First-principles data

Compound & Symmetry & System & Functional & Result \\
\hline
rhombohedral Ga5 P4 Sb1 & No. 160 & at 6 GPa & SG4 & lowest optical phonon frequency at Γ (imaginary shown as negative) 31.60 1/cm \\
cubic Ag1 Bi1 Ca1 & No. 216 & - & PET-OMat-S (machine-learned potential) & lowest optical phonon frequency at Γ (imaginary shown as negative) 99.04 1/cm \\
tetragonal Al3 Ca1 Fe2 & No. 123 & +3.38% shear strain between [110] and [001] & MACE-MPA-0 (machine-learned potential) & lowest optical phonon frequency at Γ (imaginary shown as negative) 121.8 1/cm \\
CrB-type scandium monosilicide & - & - & r2SCAN & lowest optical phonon frequency at Γ (imaginary shown as negative) 191.9 1/cm \\
CuScTe2 & I-42d & - & PBEsol & lowest optical phonon frequency at Γ (imaginary shown as negative) 38.99 1/cm \\
rhombohedral Br1 I1 Pb1 & No. 166 & +1% biaxial strain in the (0001) plane & r2SCAN+D3(BJ) & lowest optical phonon frequency at Γ (imaginary shown as negative) 16.20 1/cm \\
tetragonal Br2 Ca1 Cl1 Pb2 Sb1 & No. 123 & - & r2SCAN & lowest optical phonon frequency at Γ (imaginary shown as negative) 21.32 1/cm \\
tetragonal Ag1 Al1 Zr2 & No. 123 & - & EAM (force field) & lowest optical phonon frequency at Γ (imaginary shown as negative) 80.40 1/cm \\
tetragonal Ga1 In1 Li2 Se4 & No. 82 & on the lattice of Li2InGaS4 & HSE06 & lowest optical phonon frequency at Γ (imaginary shown as negative) 55.81 1/cm \\
Al4AsSbBi2 & P2/m & at 2 GPa & HSEsol & lowest optical phonon frequency at Γ (imaginary shown as negative) -34.63 1/cm \\
cubic cobalt distannide (CoSn2) & No. 225 & +1% biaxial strain in the (001) plane, other dimensions held & MACE-MPA-0 (machine-learned potential) & lowest optical phonon frequency at Γ (imaginary shown as negative) 138.9 1/cm \\
trigonal Cd3 Hg3 Se5 Te1 & No. 156 & - & PET-OMAD-S (machine-learned potential) & lowest optical phonon frequency at Γ (imaginary shown as negative) 14.91 1/cm \\
wolframite InTaO4 & P2/c & -1% uniaxial strain along [010] & r2SCAN & lowest optical phonon frequency at Γ (imaginary shown as negative) 108.9 1/cm; relative permittivity εr (electronic contribution, averaged over directions) 4.498; n∞ (orientational average) 2.121 \\
trigonal Mo3 S4 Se2 Ta1 Te2 & No. 156 & - & rVV10 & lowest optical phonon frequency at Γ (imaginary shown as negative) 15.08 1/cm \\
monoclinic As1 N6 P1 Zn4 & No. 8 & - & r2SCAN & lowest optical phonon frequency at Γ (imaginary shown as negative) 126.9 1/cm; relative permittivity εr (electronic contribution, averaged over directions) 5.354; n∞ (orientational average) 2.314 \\
monoclinic Cu2 Ge1 S1 Se1 Te1 & No. 4 & on the lattice of Cu2SnSTeSe & r2SCAN & lowest optical phonon frequency at Γ (imaginary shown as negative) 51.56 1/cm \\